Computed values

Au14CuGe [Amm2], neutral copper-on-gold antisite defect (site 2 of 7), 32-atom cell / r²SCAN / mean radial displacement of the defect's first coordination shell (positive outward) -0.057 Å / largest host-atom relaxation distance 0.090 Å
Ti6TaAlC4 [P-6m2], neutral Ti vacancy (site 3 of 3), 48-atom cell / r²SCAN / mean radial displacement of the defect's first coordination shell (positive outward) 0.089 Å / largest host-atom relaxation distance 0.099 Å
GaAl5N6 [Amm2], neutral vacancy on the aluminum sublattice (site 4 of 5), 48-atom cell / PBEsol / mean radial displacement of the defect's first coordination shell (positive outward) 0.103 Å / largest host-atom relaxation distance 0.314 Å
NbMoO4 [I-4m2], neutral vacancy on the niobium sublattice, 30-atom cell / r²SCAN / mean radial displacement of the defect's first coordination shell (positive outward) 0.025 Å / largest host-atom relaxation distance 0.325 Å
Cs2AuAs [Cmcm], neutral vacancy on the cesium sublattice, 32-atom cell / r²SCAN / mean radial displacement of the defect's first coordination shell (positive outward) -0.062 Å / largest host-atom relaxation distance 0.667 Å
InGa7P7As [Cm], neutral gallium-on-phosphorus antisite defect (site 1 of 4), 32-atom cell / r²SCAN / mean radial displacement of the defect's first coordination shell (positive outward) 0.063 Å / largest host-atom relaxation distance 0.148 Å
Mn4FeGe3 [P-31m], neutral vacancy on the iron sublattice, 32-atom cell / r²SCAN / mean radial displacement of the defect's first coordination shell (positive outward) -0.046 Å / largest host-atom relaxation distance 0.068 Å
Ca2NI [P63/mmc], neutral I vacancy, 32-atom cell / r²SCAN / mean radial displacement of the defect's first coordination shell (positive outward) -0.032 Å / largest host-atom relaxation distance 0.032 Å